Simulation summary

We ran HSE06 + transition-state theory with r2SCAN prefactors on H interstitial in amorphous In-Ga-O (In:Ga = 1:2) (sample #2, 180 atoms) (remark: a learned potential made the glass; the activation energy is too high, to judge by measurements) and found that its log10 of the defect diffusivity in cm²/s, charge +1, 100 °C is -18.3, its log10 of the defect diffusivity in cm²/s, charge +1, 200 °C is -14.7, its log10 of the defect diffusivity in cm²/s, charge +1, 300 °C is -12.4 and its log10 of the defect diffusivity in cm²/s, charge +1, 400 °C is -10.8.

When an O vacancy in amorphous InGaZnO4 of low density (4.75 g/cm³) (168-atom sample no. 7) is calculated with HSE06 + transition-state theory with r2SCAN prefactors (remark: a learned potential made the glass; not checked against measurements), the log10 of the defect diffusivity in cm²/s, charge +2, 100 °C is -25.3, the log10 of the defect diffusivity in cm²/s, charge +2, 200 °C is -20.6, the log10 of the defect diffusivity in cm²/s, charge +2, 300 °C is -17.5 and the log10 of the defect diffusivity in cm²/s, charge +2, 400 °C is -15.4.

We ran HSE06 (relaxed in HSE06) + transition-state theory with r2SCAN prefactors on hydrogen interstitial (H_i) in amorphous Ga₂O₃ (sample #6, 180 atoms) (remark: a learned potential made the glass; the activation energy is too high, to judge by measurements) and found that its log10 of the effective defect diffusivity in cm²/s at 100 °C, Fermi level at the conduction band minimum, including trapping at charge -1 is -23.1, its log10 of the effective defect diffusivity in cm²/s at 200 °C, Fermi level at the conduction band minimum, including trapping at charge -1 is -18.7, its log10 of the effective defect diffusivity in cm²/s at 300 °C, Fermi level at the conduction band minimum, including trapping at charge -1 is -15.8 and its log10 of the effective defect diffusivity in cm²/s at 400 °C, Fermi level at the conduction band minimum, including trapping at charge -1 is -13.7.

We ran HISS + transition-state theory with r2SCAN prefactors on O-vacancy defect in a-In-Ga-Zn-O of metal composition In:Ga:Zn = 4:2:3 (atomic) (sample #6, 168 atoms) (remark: a learned potential made the glass; not checked against measurements; corrected for the glass's own relaxation) and found that its log10 of the defect diffusivity in cm²/s, charge +2, 100 °C is -17.4, its log10 of the defect diffusivity in cm²/s, charge +2, 200 °C is -13.9, its log10 of the defect diffusivity in cm²/s, charge +2, 300 °C is -11.6 and its log10 of the defect diffusivity in cm²/s, charge +2, 400 °C is -10.0.